Computed values

## substitutional tin (Sn_Ga) near the interface in an amorphous Al2O3-on-InGa3Zn2O8 stack, both layers amorphous, 0.7 Å into the amorphous InGa3Zn2O8 from interface 1
HISS results
remark: one site in one model; the glass itself may hold the carrier; includes a wider rearrangement of the stack; the same calculation in HSE06 missed its lab check
(+1/-1) charge transition level above the VBM of amorphous InGa3Zn2O8: 3.49 eV

## oxygen vacancy (V_O) close to the interface between amorphous Al2O3 and amorphous In3GaZn2O8, 1.3 Å into the amorphous In3GaZn2O8 from interface 1, total charge 0, reaction: the O vacancy + H2 → 2 H on its cations
r2SCAN+rVV10 results
remark: one path at one site in one model; not checked against measurements
activation barrier in the forward direction: 0.63 eV
reverse activation energy: 1.31 eV
reaction energy, ΔE: -0.68 eV

## CH3CH* → CH3* + CH* reaction on nickel-terminated δ-Ni2Si(100) (axes b < a < c)
harmonic transition-state theory on optB88-vdW//rev-vdW-DF2 results
remark: the same calculation in rev-vdW-DF2 missed its lab check on barriers
200 °C forward rate constant, log10(k/s⁻¹): -0.2
300 °C forward rate constant, log10(k/s⁻¹): 2.2
400 °C forward rate constant, log10(k/s⁻¹): 3.8
base-10 logarithm of the per-site reverse rate constant in s⁻¹ at 300 °C and unit coverages: 5.2

## the gas-phase dissociation Rh(hfac)(CO)2⁻ → Rh(hfac)(CO)⁻ + CO, hfac: hexafluoroacetylacetonato
ωB97M-V//ωB97X-D3(BJ) results
remark: not checked against measurements
energy of dissociation at 0 K: 1.52 eV

## HI adsorbed on (110)-oriented, Al/Ni-terminated NiAl after prior adsorption of 4.3 I atoms per nm², 0.94 nm² cell
rev-vdW-DF2 results
remark: this method missed its lab check on clean surfaces; an adsorbed state may be short-lived; it binds differently on the clean surface
adsorption energy relative to that on the clean surface (positive = destabilized): 0.13 eV

## gas-phase EI fragmentation pathway Zn(GeH3)Cl + e⁻ → Zn(GeH3) + Cl⁺ + 2e⁻
CCSD(T)//ωB97X-D3(BJ) results
remark: not checked against measurements
thermodynamic threshold energy at 0 K: 17.50 eV

## α-quartz SiO2, silicon-site tin next to an oxygen vacancy (SnSi–VO), charge +2
r2SCAN results
net Bader charge of one oxygen atom located 4.9 Å from the centre of the defect: -1.58 e
net Bader charge of one oxygen atom located 5.2 Å from the centre of the defect: -1.61 e
Si Bader charge (mean of 2 atoms, 5.8 Å from defect centre): 3.21 e
net Bader charge of one silicon atom located 5.9 Å from the centre of the defect: 3.23 e
net Bader charge of one oxygen atom located 7.2 Å from the centre of the defect: -1.61 e

## Al in #225, free-standing (111) slab, 1.15 nm thick,, 5 atomic layers, with 7.3 O atoms/nm² adsorbed in an ordered layer on the top face, 300 K, current along [10-1], by projection on atomic spheres
r2SCAN results
relative contribution of adsorbed oxygen to the ballistic conductance: 6.2 %
ballistic conductance projected onto layer 1 from the top, normalized to the total: 11.8 %
ballistic conductance projected onto layer 2 from the top, normalized to the total: 20.3 %
ballistic conductance projected onto layer 3 from the top, normalized to the total: 19.0 %
ballistic conductance projected onto layer 4 from the top, normalized to the total: 21.7 %
ballistic conductance projected onto layer 5 from the top, normalized to the total: 21.0 %

## Si(001) 2×1 surface, H-terminated away from the reaction site, with one Ge atom in the nearest top-layer site of the same kind not bonded to the reaction site, reaction SiHCl3(g) → SiHCl2* + Cl* (dissociative adsorption) at the two atoms of one dimer (bare Si and bare Si), 2.36 nm² cell
HSE06-D3(BJ)//r2SCAN+rVV10 results
remark: not checked against measurements
binding energy before reaction (negative if bound): -0.53 eV
reaction energy from separated reactants to product: -2.64 eV

## clean α-Al2O3(0001), surface Al atom (bonded to 3 O, and to Cl of the adsorbate; 0.4 Å above the adsorbate-free surface's top heavy atom; one of 3 alike) beside reacted NbCl5 (split into Cl4Nb (on Al and O) and Cl (on Al)), coverage 0.73 per nm²
r2SCAN+rVV10 results
remark: other products may be lower
shortest Al–O bond: 1.70 angstrom
length of the longest aluminum–oxygen bond: 1.81 angstrom
substrate–adsorbate bond distance d(Al–Cl): 2.24 angstrom

## polar orthorhombic HfO2 (space group 29) with a cation-site Ce fraction of 6.25%, (111) film at -1% biaxial strain, one quasi-random Hf30Ce2O64 cell, single domain, axis 1 the long one and 3 along the polarization as counted from fluorite
LDA results
remark: not checked against measurements
e33: -1.69 C/m²
e31: -1.08 C/m²
e32: -1.38 C/m²
e15: -0.07 C/m²
e24: 0.74 C/m²

## gaseous PdO2, name: palladium dioxide
binary-encounter-Bethe (BEB) theory on Hartree-Fock orbitals with an ωB97M-V threshold results
remark: not checked against measurements; its ionization threshold is unsure; Hartree-Fock's electronic state may differ from DFT's; a ground state's spin is unsure; spin-contaminated
rate coefficient for ionization by electron impact (Maxwell–Boltzmann distribution, k_BT_e = 2 eV): 7.4e-17 m³/s
rate coefficient for ionization by electron impact (Maxwell–Boltzmann distribution, k_BT_e = 3 eV): 7.5e-16 m³/s
rate coefficient for ionization by electron impact (Maxwell–Boltzmann distribution, k_BT_e = 5 eV): 5.9e-15 m³/s
rate coefficient for ionization by electron impact (Maxwell–Boltzmann distribution, k_BT_e = 10 eV): 3.7e-14 m³/s

## adsorbed AlHCl2 on Al-terminated Al3Ta(110)
RPBE//rev-vdW-DF2 results
remark: the same calculation in rev-vdW-DF2 missed its lab check on binding energies
adsorption free energy in the harmonic approximation at 200 °C and 10 Pa: -0.18 eV
adsorption free energy in the harmonic approximation at 300 °C and 10 Pa: 0.08 eV
adsorption free energy in the harmonic approximation at 400 °C and 10 Pa: 0.33 eV

## β-Si3N4, silicon-site carbon next to nitrogen-site oxygen (CSi–ON), charge 0, spin 1/2, on the N site with 3 Si at a mean 1.73 Å, about Cs symmetry, nucleus: Si with 4 N at 1.72 to 1.77 Å, 2.79 Å from the atom with the most spin, mean of 2 alike
HSE06 results
remark: the isotropic part lacks core polarization
eigenvalue of A(²⁹Si) closest to zero: -2.16 MHz
intermediate-magnitude principal value of the ²⁹Si hyperfine tensor: -2.93 MHz
largest-magnitude principal value of the ²⁹Si hyperfine tensor: -6.29 MHz

## CH3C(O)NCH* on Ir(111)
r2SCAN+rVV10//rev-vdW-DF2 results
remark: the same calculation in rev-vdW-DF2 missed its lab check
formation energy referenced to gas-phase CH4, NH3, H2O and H2: 3.34 eV

## cristobalite-like GeSe2 in #122, germanium-site tin (SnGe)
DD-RSH-CAM results
shortest Sn–Se separation, defect charge 0: 2.52 angstrom
Sn dopant offset from the lattice site at q = 0: 0.01 angstrom
shortest Sn–Se separation, defect charge -2: 2.70 angstrom
Sn dopant offset from the lattice site at q = -2: 0.66 angstrom